RPBE//rev-vdW-DF2 run on dissociation of adsorbed CHCO into adsorbed CHC and O on Ru(10-15) finished: activation barrier from the adsorbed reactant = 0.77 eV
r2SCAN+rVV10//rev-vdW-DF2 run on dissociation of adsorbed MoHF4 into adsorbed MoF4 and H on Mo(110) (remark: the same calculation in rev-vdW-DF2 missed its lab check) finished: activation barrier from the adsorbed reactant = 0.03 eV
rev-vdW-DF2 run on CCCC* dissociation into CCC* and C* on Rh(211) (remark: this method missed its lab check) finished: activation barrier from the adsorbed reactant = 1.15 eV
rev-vdW-DF2 run on scission of surface-bound C2H6 to 2 surface CH3 on the silicon-terminated (112) facet of tetragonal MoSi2 (remark: this method missed its lab check) finished: activation barrier from the adsorbed reactant = 2.14 eV, energy of the transition state relative to the gas-phase reactant = 1.90 eV
RPBE//rev-vdW-DF2 run on CHNH* dissociation to HCN* and H* on C54-phase TiSi2(131) with mixed Si/Ti termination (indexed with a < b < c) finished: activation barrier from the adsorbed reactant = 1.06 eV
rev-vdW-DF2 run on dissociation of adsorbed CHCHCHCHCCHO into adsorbed CCHCHCHCCHO and H on Ir(211) (remark: this method missed its lab check) finished: activation barrier from the adsorbed reactant = 1.00 eV